Computed values

## IrO2 (P42/mnm), dilute Mn solute
DFT (r2SCAN) results
remark: it replaces Ir; with a chemical potential of -0.65 eV for the replaced atom
solution enthalpy referenced to the pure solute element: -3.50 eV

## pentatungsten trisilicide (I4/mcm), dilute Ba impurity
DFT (r2SCAN) results
remark: it replaces W; with a chemical potential of 0.0 eV for the replaced atom
solution enthalpy referenced to the pure solute element: 6.41 eV

## dicobalt silicide (Pnma), dilute Pt impurity
DFT (r2SCAN) results
remark: it replaces Co; with a chemical potential of 0.0 eV for the replaced atom
solution enthalpy referenced to the pure solute element: -0.19 eV

## iron cobalt germanide (Fe2CoGe) (F-43m), dilute P impurity
DFT (r2SCAN) results
remark: it replaces Ge; with a chemical potential of -0.03 eV for the replaced atom
solution enthalpy referenced to the pure solute element: -0.50 eV

## AlB2-type scandium diboride, dilute B-site O
DFT (r2SCAN) results
remark: with a chemical potential of -1.35 eV for the replaced atom
solution enthalpy referenced to the pure solute element: -1.77 eV

## Cr2B (I4/mcm), dilute Al solute
DFT (r2SCAN) results
remark: it replaces Cr; with a chemical potential of 0.0 eV for the replaced atom
solution enthalpy referenced to the pure solute element: 0.03 eV

## intermetallic FeNi3 (I4/mmm), dilute Mn impurity
DFT (r2SCAN) results
remark: it replaces Fe; with a chemical potential of -0.24 eV for the replaced atom
solution enthalpy referenced to the pure solute element: -0.46 eV

## cubic tantalum nitride, dilute Al impurity
DFT (r2SCAN) results
remark: it replaces Ta; with a chemical potential of -0.6 eV for the replaced atom
solution enthalpy referenced to the pure solute element: -1.84 eV

## gold, dilute Bi impurity
DFT (r2SCAN) results
remark: it replaces Au
solution enthalpy referenced to the pure solute element: 0.68 eV
solution enthalpy at the solid solubility limit: 0.71 eV
volume change: 11.3 Å³ per solute atom
strongest solute–vacancy binding energy among neighboring sites: 0.21 eV

## magnesium zirconium nitride (MgZr5N6) (C2/m), dilute La impurity
DFT (r2SCAN) results
remark: it replaces Mg; with a chemical potential of -1.76 eV for the replaced atom
solution enthalpy referenced to the pure solute element: -0.71 eV

## dizirconium silicide (I4/mcm), dilute Hf impurity
DFT (r2SCAN) results
remark: it replaces Zr; with a chemical potential of -0.32 eV for the replaced atom
solution enthalpy referenced to the pure solute element: -0.24 eV

## D88 Zr5Si3, dilute Ga impurity
DFT (r2SCAN) results
remark: it replaces Si; with a chemical potential of -1.84 eV for the replaced atom
solution enthalpy referenced to the pure solute element: -1.17 eV

## titanium oxide (Ti3O) (P-31c), dilute Ti-site Sc
DFT (r2SCAN) results
remark: with a chemical potential of -0.14 eV for the replaced atom
solution enthalpy referenced to the pure solute element: 0.10 eV

## tantalum sulfide (Ta3S2) (Aem2), dilute S-site B
DFT (r2SCAN) results
remark: with a chemical potential of -2.18 eV for the replaced atom
solution enthalpy referenced to the pure solute element: 1.89 eV

## niobium boride (Nb3B4) (Immm), dilute B-site O
DFT (r2SCAN) results
remark: with a chemical potential of -0.75 eV for the replaced atom
solution enthalpy referenced to the pure solute element: -1.21 eV

## lanthanum scandium antimonide (LaScSb) (I4/mmm), dilute Ni impurity
r²SCAN+rVV10 results
remark: it replaces Sb; with a chemical potential of -3.01 eV for the replaced atom
solution enthalpy referenced to the pure solute element: -0.07 eV